ScGaS3 (space group Cmc21, No. 36) was studied in r2SCAN, where its calculated band gap Eg equals 2.11 eV.
Within r2SCAN+rVV10, Sr2La2SiTe2Se (space group R-3m, No. 166) is found to have a calculated band gap Eg of 0.27 eV.
Within HSE06, InBrCl2 (space group C2/c, No. 15) is found to have a calculated band gap Eg of 4.24 eV.
Within HSEsol, Cs2InAlF6 (space group Fm-3m) is found to have a calculated band gap Eg of 5.40 eV.